When hole carriers in triclinic Bi2S6O21 in P-1, triclinic is calculated with r²SCAN + spin-orbit coupling (remark: The holes are so heavy that they may hop rather than move in bands, which the calculation assumes), the Seebeck coefficient at 600 K (doping 1e+18 per cm³) is 802 μV/K, the Seebeck coefficient at 600 K (doping 1e+19 per cm³) is 604 μV/K, the Seebeck coefficient at 600 K (doping 1e+20 per cm³) is 406 μV/K and the Seebeck coefficient at 600 K (doping 1e+21 per cm³) is 213 μV/K.
We ran HSE06 + spin-orbit coupling on holes in LaAlO3 in I4/mcm and found that its Seebeck coefficient at 600 K (doping 1e+18 per cm³) is 824 μV/K, its Seebeck coefficient at 600 K (doping 1e+19 per cm³) is 626 μV/K, its Seebeck coefficient at 600 K (doping 1e+20 per cm³) is 429 μV/K and its Seebeck coefficient at 600 K (doping 1e+21 per cm³) is 238 μV/K.
When electrons in Ge3Sb4O12 in I-43d is calculated with r²SCAN + spin-orbit coupling, the Seebeck coefficient at 600 K (doping 1e+18 per cm³) is -746 μV/K, the Seebeck coefficient at 600 K (doping 1e+19 per cm³) is -548 μV/K, the Seebeck coefficient at 600 K (doping 1e+20 per cm³) is -350 μV/K and the Seebeck coefficient at 600 K (doping 1e+21 per cm³) is -151 μV/K.
We ran HSE06 + spin-orbit coupling on electrons in Li3IrH6 in Pnma and found that its Seebeck coefficient at 600 K (doping 1e+18 per cm³) is -564 μV/K, its Seebeck coefficient at 600 K (doping 1e+19 per cm³) is -367 μV/K, its Seebeck coefficient at 600 K (doping 1e+20 per cm³) is -180 μV/K and its Seebeck coefficient at 600 K (doping 1e+21 per cm³) is -54 μV/K.
When electron transport in tetragonal Ba(PF6)2 in P-4m2, tetragonal is calculated with r²SCAN + spin-orbit coupling, the Seebeck coefficient at 600 K (doping 1e+18 per cm³) is -528 μV/K, the Seebeck coefficient at 600 K (doping 1e+19 per cm³) is -332 μV/K and the Seebeck coefficient at 600 K (doping 1e+20 per cm³) is -150 μV/K.
We ran r²SCAN + spin-orbit coupling on electron transport in monoclinic AgPdO2 in P2/m, monoclinic (remark: The undoped crystal's own electrons and holes change the coefficient by 10 μV/K or more up to 10¹⁸ per cm³ at 300 K, up to 10²⁰ at 600 K and up to 10²⁰ at 900 K, and the second set's often at heavier doping and lower temperature too. Those values hang on the gap, and on giving electrons and holes the same relaxation time. r2SCAN usually makes a gap too narrow. HSE06 gives these bands a gap of 1.23 eV) and found that its Seebeck coefficient at 600 K (doping 1e+18 per cm³) is -131 μV/K, its Seebeck coefficient at 600 K (doping 1e+19 per cm³) is -186 μV/K, its Seebeck coefficient at 600 K (doping 1e+20 per cm³) is -232 μV/K and its Seebeck coefficient at 600 K (doping 1e+21 per cm³) is -83 μV/K.
We ran HSE06 + spin-orbit coupling on electron transport in pyrochlore Y2Zr2O7 and found that its Seebeck coefficient at 600 K (doping 1e+18 per cm³) is -545 μV/K, its Seebeck coefficient at 600 K (doping 1e+19 per cm³) is -348 μV/K, its Seebeck coefficient at 600 K (doping 1e+20 per cm³) is -165 μV/K and its Seebeck coefficient at 600 K (doping 1e+21 per cm³) is -48 μV/K.
When holes in Al2S3 in R-3c is calculated with HSE06 + spin-orbit coupling, the Seebeck coefficient at 600 K (doping 1e+18 per cm³) is 701 μV/K, the Seebeck coefficient at 600 K (doping 1e+19 per cm³) is 503 μV/K, the Seebeck coefficient at 600 K (doping 1e+20 per cm³) is 307 μV/K and the Seebeck coefficient at 600 K (doping 1e+21 per cm³) is 134 μV/K.
When electron transport in α-NbO(PO4) is calculated with HSE06 + spin-orbit coupling, the Seebeck coefficient at 600 K (doping 1e+18 per cm³) is -790 μV/K, the Seebeck coefficient at 600 K (doping 1e+19 per cm³) is -592 μV/K, the Seebeck coefficient at 600 K (doping 1e+20 per cm³) is -395 μV/K and the Seebeck coefficient at 600 K (doping 1e+21 per cm³) is -207 μV/K.
We ran HSE06 + spin-orbit coupling on hole carriers in tetragonal MgAs2 in I4122, tetragonal and found that its Seebeck coefficient at 600 K (doping 1e+18 per cm³) is 487 μV/K, its Seebeck coefficient at 600 K (doping 1e+19 per cm³) is 294 μV/K, its Seebeck coefficient at 600 K (doping 1e+20 per cm³) is 137 μV/K and its Seebeck coefficient at 600 K (doping 1e+21 per cm³) is 104 μV/K.
When hole carriers in tetragonal Sr3Al2O6 in I4/mmm, tetragonal is calculated with r²SCAN + spin-orbit coupling, the Seebeck coefficient at 600 K (doping 1e+18 per cm³) is 642 μV/K, the Seebeck coefficient at 600 K (doping 1e+19 per cm³) is 445 μV/K, the Seebeck coefficient at 600 K (doping 1e+20 per cm³) is 251 μV/K and the Seebeck coefficient at 600 K (doping 1e+21 per cm³) is 92 μV/K.
We ran r²SCAN + spin-orbit coupling on hole carriers in triclinic CeHf7O16 in P-1, triclinic and found that its Seebeck coefficient at 600 K (doping 1e+18 per cm³) is 724 μV/K, its Seebeck coefficient at 600 K (doping 1e+19 per cm³) is 525 μV/K, its Seebeck coefficient at 600 K (doping 1e+20 per cm³) is 326 μV/K and its Seebeck coefficient at 600 K (doping 1e+21 per cm³) is 119 μV/K.
We ran HSE06 + spin-orbit coupling on electron transport in tetragonal MgRuSn4 in I4/mcm, tetragonal and found that its Seebeck coefficient at 600 K (doping 1e+18 per cm³) is 3 μV/K, its Seebeck coefficient at 600 K (doping 1e+19 per cm³) is 3 μV/K, its Seebeck coefficient at 600 K (doping 1e+20 per cm³) is 1 μV/K and its Seebeck coefficient at 600 K (doping 1e+21 per cm³) is -20 μV/K.
When electrons in BaSrCu2Se2F2 in P4mm is calculated with HSE06 + spin-orbit coupling, the Seebeck coefficient at 600 K (doping 1e+18 per cm³) is -456 μV/K, the Seebeck coefficient at 600 K (doping 1e+19 per cm³) is -267 μV/K and the Seebeck coefficient at 600 K (doping 1e+20 per cm³) is -134 μV/K.
We ran HSE06 + spin-orbit coupling on electron transport in cubic In8As7P in F-43m, cubic and found that its Seebeck coefficient at 600 K (doping 1e+18 per cm³) is -183 μV/K and its Seebeck coefficient at 600 K (doping 1e+19 per cm³) is -69 μV/K.
When hole carriers in rhombohedral SrAl2O(BO3)2 in R-3c, rhombohedral is calculated with r²SCAN + spin-orbit coupling (remark: The holes are so heavy that they may hop rather than move in bands, which the calculation assumes), the Seebeck coefficient at 600 K (doping 1e+18 per cm³) is 845 μV/K, the Seebeck coefficient at 600 K (doping 1e+19 per cm³) is 647 μV/K, the Seebeck coefficient at 600 K (doping 1e+20 per cm³) is 448 μV/K and the Seebeck coefficient at 600 K (doping 1e+21 per cm³) is 249 μV/K.